Within ωB97M-V//ωB97X-D3(BJ), the gas-phase proton-transfer reaction SiI3CH3 + HI → SiI4 + CH4 is found to have a κ_Eck at 100 °C for the highest-lying TS of 1.2, a κ_Eck at 200 °C for the highest-lying TS of 1.1, a κ_Eck at 300 °C for the highest-lying TS of 1.1 and a κ_Eck at 400 °C for the highest-lying TS of 1.1.

The reaction Hf(acac)4* → Hf vacancy + Hf(acac)4(g) at a top Hf atom (originally bonded to 6 F; already out on the surface, 6.3 Å from its lattice site) on F-covered monoclinic HfO2(-111), 18.3 F atoms/nm² (on a reconstructed surface, cell area 1.31 nm²) was studied in RPBE//r2SCAN+rVV10 (remark: not checked against measurements; a state may be metastable; crowded by its periodic images; the surface has many rebuilt forms, and lower ones may exist; the surface is metastable, as it has a lower form), where its desorption energy of the etching product equals -1.13 eV.

Within r2SCAN on HSE06 geometries, the (Si(Al)–N(O)) defect complex in α-aluminum(III) oxide (charge +1, spin 1/2, about C1 symmetry, nucleus: Si with 5 O at 1.77 to 1.91 Å and 1 N at 1.80 Å, part of the defect, 1.8 Å from the atom with the most spin) is found to have a spin-up minus spin-down electron count in the atom's Voronoi cell of -0.005 electrons.

Within HSE06 on r2SCAN+rVV10 geometries, a freestanding (010)-oriented ZrO2 thin film 6 cation layers thick, cut from the ferroelectric orthorhombic Pca2_1 phase (polar axis: c, adsorbed NH3: 1 per face, cell area: 27 Å²) (remark: not checked against measurements; the bare film is only metastable; sensitive to the arrangement of H) is found to have an ionisation energy change ΔIE from the bare film (bulk band-edge reference, two-face average) of -2.03 eV.

Within r2SCAN, a vanadium-on-Ti substitution in titanium carbosilicide (Ti3SiC2) (P63/mmc, no. 194) (lowest-energy inequivalent site) is found to have a Bader charge on V of 1.33 e, a V magnetic moment of 0 Bohr magnetons, an Ω_rel of -3.8 Å3 and a nearest V–C separation of 2.02 Å.

An O atom (bonded to 2 In and 2 Ga; 3.94 Å from the defect) at interstitial H (charge +1; as a hydroxyl; nearest metals Ga at 2.5 Å, In at 2.6 Å, Ga at 2.6 Å, Ga at 2.7 Å and In at 2.8 Å) in amorphous InGaO_x (In/Ga = 1/1) was studied in r2SCAN (remark: such values missed their lab check; a learned potential made the glass; includes a lasting rearrangement of the glass), where its ¹⁷O QCC (C_Q) equals -3.19 MHz and its electric field gradient asymmetry parameter equals 0.76.

Within harmonic transition-state theory on r2SCAN+rVV10//rev-vdW-DF2, the reaction N2O* → N2* + O* on Ru(0001) precovered with 2.9 tmm per nm² (1.02 nm² cell, tmm: trimethylenemethane) (remark: the same calculation in rev-vdW-DF2 missed its lab check on clean surfaces' barriers; the saddle has no imaginary mode on a rigid slab; the saddle is mainly another motion than the bond's breaking) is found to have a log10 k_fwd (s⁻¹) at 200 °C of 10.5, a log10 k_fwd (s⁻¹) at 300 °C of 11.0, a log10 k_fwd (s⁻¹) at 400 °C of 11.4, a log10 of the reverse reaction rate per site in s⁻¹ at unit coverages and 300 °C of -12.7 and a log10 of the reactive sticking probability at 300 °C, assuming no blocking by the layer of 0.0.

Within RPBE, a single W adatom on the Mo(110) surface whose outermost layer is one-quarter Pb (remark: the same calculation in r2SCAN+rVV10 missed its lab check on metal adatoms; the adatom is metastable, as it's lower once it enters or rearranges the surface; the added element's arrangement is assumed) is found to have a ΔE_ads from the free atom (negative = exothermic) of -5.232 eV.

Within r2SCAN, the (Sn(Si)–F(O)) defect complex in α-quartz silicon(IV) oxide (ground-state structure at each charge state q) (remark: not checked against measurements) is found to have a lowest principal value of the defect elastic dipole, q = +1, Fermi energy at the valence-band maximum (expansion positive) of -4.6 eV, a second-largest principal value of the elastic dipole tensor Pij at q = +1 with the Fermi level at the valence band edge (positive sign for expansion) of 1.3 eV and a largest elastic dipole eigenvalue at charge +1, Fermi energy at the valence-band maximum (positive if the lattice expands) of 8.1 eV.

the fragmentation Ta(NH2)I5(a) → TaI5(a) + NH2(a) on (10-11)-oriented ε-TaN with nitrogen termination was studied in rev-vdW-DF2 (remark: this method missed its lab check; the path may rise further; only an estimate, as no saddle converged; a reactant or product has no intact minimum), where its Ea from the adsorbed reactant equals 0.24 eV.

The band of the symmetric N-C stretch of CH3 bonded to N (mixed with the rock of CH3 bonded to N; 3 modes per cell) at the reacting site after the step Si-H* + Hf(NMe2)4 → Si-Hf(NMe2)3* + HNMe2 on H/4H-SiC(0001) (1 ML, Si on-top sites) (A_cell = 1.0 nm²) was studied in r2SCAN+rVV10 (remark: the product may have lower forms), where its harmonic frequency ω of the band's lowest-frequency mode equals 963 cm-1, its highest harmonic normal-mode frequency within the band equals 985 cm-1, its harmonic vibrational wavenumber for light polarised along the surface normal equals 985 cm-1 and its harmonic frequency ω as probed by a surface-parallel IR field equals 963 cm-1.

Within ωB97M-V//ωB97X-D3(BJ), the gas-phase dissociation MnEt(CO)5⁻ → MnEt(CO)4⁻ (rearranged) + CO (remark: not checked against measurements) is found to have a dissociation energy D_0 of -0.03 eV.

Within LAK on r2SCAN geometries, an O atom (bonded to 1 In, 1 Ga and 2 Zn; 1.74 Å from the defect) at an O vacancy (charge 0; the missing O was bonded to 1 Ga and 3 Zn; nearest metals Zn at 1.7 Å, Zn at 1.7 Å, Zn at 1.9 Å, Ga at 2.1 Å and Ga at 3.3 Å) in amorphous In-Ga-Zn oxide (In:Ga:Zn = 1:3:6) (remark: such values missed their lab check; a learned potential made the glass) is found to have a ¹⁷O QCC (C_Q) of 3.01 MHz.

The (Si(Al)–O(N)) defect complex in wurtzite aluminium nitride (P63mc, no. 186) (charge -1, spin 1/2, about Cs symmetry, nucleus: O with 3 Al at 1.75 to 1.82 Å, part of the defect, 2.73 Å from the atom with the most spin) was studied in HSE06, where its oxygen-17 hyperfine interaction tensor eigenvalue closest to zero equals -1.06 MHz, its ¹⁷O principal hyperfine coupling constant (middle by magnitude) equals 9.59 MHz, its principal component of A(¹⁷O) with the largest absolute value equals 11.6 MHz and its core-polarisation term of the isotropic ¹⁷O HFCC equals 2.26 MHz.

Within r2SCAN+rVV10, the ligand transfer F* + Si(CH3)4 → CH3* + SiF(CH3)3, which hands CH3 to a top Ga atom (originally bonded to 5 F) on glassy GaF3 (A = 1.39 nm² per surface cell) (remark: this method missed its lab check on barriers; one site of one small amorphous model; the product has a lower form) is found to have an overall activation energy with desorption included, taken as the largest climb from any state to a later one of 1.40 eV.

the reaction Ru(tmm)(CO)3* → Ru(tmm)(CO)2* + CO* on Al-terminated RuAl(100) precovered with 3.1 CH3CH(CH2)CH3 per nm² (1.61 nm² cell, tmm: trimethylenemethane) was studied in RPBE//rev-vdW-DF2, where its transition-state destabilization relative to the clean surface, both energies referenced to the gas (positive = less stable) equals 1.88 eV.

Within LDA on r2SCAN+rVV10 geometries, a polar Pca2_1 Hf0.5Zr0.5O2(001) slab between the Ti faces of two TiN(111) electrodes shorted together (single-domain ordered-alloy slab with 10 cation planes, rock-salt-structured TiN strained to match it, abrupt contacts, P = 0 for cubic fluorite) (remark: the same calculation in HSE06 missed its lab check; the film became distorted at an interface) is found to have an electron barrier height for polarization directed toward the interface of 0.33 eV.

Within optB88-vdW//rev-vdW-DF2, SiH3N(CH3)2 adsorbed on Si-terminated IrSi(011) (axes b < a < c) precovered with 3.8 N(CH3)2 per nm² (lateral cell area: 1.57 nm²) (remark: the same calculation in rev-vdW-DF2 missed its lab check on clean surfaces; the layer rearranges into a higher form than its reference, and a lower one may exist; it may split as it lands; a pose with a barely broken bond is lower; an adsorbed state may be short-lived) is found to have an adsorption energy penalty vs. the clean surface (positive = weaker binding) of 0.87 eV.

Within r2SCAN on HSE06 geometries, Lu(Hf) in monoclinic hafnium(IV) oxide (charge +1, spin 1, about C1 symmetry, nucleus: Lu with 7 O at 2.15 to 2.35 Å, part of the defect, 2.35 Å from the atom with the most spin) (remark: a lower, rearranged state exists) is found to have a spin-up minus spin-down electron count in the atom's Voronoi cell of 0.020 electrons.

Within HSE06 ΔSCF on r2SCAN geometries, an O atom (neighbours Zn at 1.95 Å (which has 3 O), Zn at 1.98 Å (4 O), Zn at 2.10 Å (3 O), In at 2.22 Å (6 O), Zn at 2.41 Å (4 O); 2.23 Å from the defect) at an O vacancy with one H 3.7 Å away (charge -1; as H on metal; the missing O was bonded to 4 Zn; the metals nearest to the vacant site are Zn at 1.3 Å, Zn at 1.7 Å, Zn at 1.7 Å, Zn at 2.8 Å and In at 3.3 Å) in amorphous InZnO_x (In/Zn = 1/3) (remark: not checked against measurements; a learned potential made the glass; it may ionize in a larger cell; metals trap two of the electrons, and in HSE06 such forms are almost never as stable as charge +1; includes a lasting rearrangement of the glass; without the cell's charged background, about 0.2 eV higher per unit of positive charge) is found to have an O 1s XPS binding energy shift vs. the mean over O atoms in the defect-free film of -0.61 eV.

An O atom (bonded to 3 Ga; 3.60 Å from the defect) at interstitial H (charge -1; as a hydroxyl; nearest metals Ga at 2.4 Å, Ga at 2.6 Å, Ga at 3.0 Å, Ga at 3.4 Å and Ga at 3.4 Å) in Ga2O3 in the amorphous phase was studied in r2SCAN (remark: not checked against measurements; a learned potential made the glass; metals trap two of the electrons; includes a lasting rearrangement of the glass; without the cell's charged background, about 0.2 eV higher per unit of positive charge; with the core hole its sign may differ), where its initial-state O 1s core-level binding energy shift relative to the O average in the defect-free film equals 0.51 eV and its initial-state oxygen 1s core-electron binding energy minus that of the same atom without the defect equals 0.18 eV.

Within HSE06, H in place of O in the a-Ta2O5 stack between TiN(001) electrodes, with an added 5.2 O/nm² (d = 2.3 Å from the electrode's outermost plane, interface 1, 1 Ta + 1 Ti coordination, 8.6×10¹³ cm^-2) (remark: one site in one model; the defect moves or rebonds away from this site; includes a wider rearrangement of the stack; not checked against measurements) is found to have an E^f at EF of the metal electrode, vs. H2 and O2 molecules of 3.74 eV.

Sb(i) diffusion in niobium(III) nitride (NbN) (P-6m2, no. 187) was studied in r2SCAN (remark: not checked against measurements), where its E_int − E_min, with E_int for the true interstitial and E_min for the lowest-energy form, on a host site equals 2.12 eV.

An O atom (bonded to 1 In and 2 Ga; 2.34 Å from the defect) at an O vacancy holding one H (charge -1; as H on metal; the missing O was bonded to 3 Ga; nearest metals Ga at 1.6 Å, In at 2.2 Å, Ga at 2.3 Å, Ga at 2.9 Å and Ga at 3.4 Å) in amorphous InGaO_x (In/Ga = 1/2) was studied in LAK on r2SCAN geometries (remark: such values missed their lab check; a learned potential made the glass; metals trap two of the electrons, and in HSE06 such forms are almost never as stable as charge +1), where its ¹⁷O QCC (C_Q) equals 4.62 MHz.